Simulation summary

r²SCAN+rVV10 predicts that the (21-30) Y2ReAl3 surface (P63/mmc) has a work function of 3.61 eV. r²SCAN+rVV10 predicts that the (111) Lu6Al2C surface (Fm-3m) has a work function of 3.90 eV. r2SCAN meta-GGA gives the (10-14) PrMg2Ni9 surface (R-3m) a work function of 3.92 eV. r2SCAN meta-GGA gives the (001) Ti3Re2Pt surface (P4/mmm) a work function of 4.05 eV. r2SCAN meta-GGA predicts that the (0001) Hf4C3As surface (P63/mmc) has a work function of 5.61 eV. r2SCAN meta-GGA gives the (311) Sc2OsIr surface (Fm-3m) a work function of 3.52 eV. DFT-LDA predicts that the (10-10) Hf6C surface (P-31m) has a work function of 3.44 eV. r2SCAN meta-GGA predicts that the (010) Pr2Al2Ge surface (Immm) has a work function of 3.63 eV.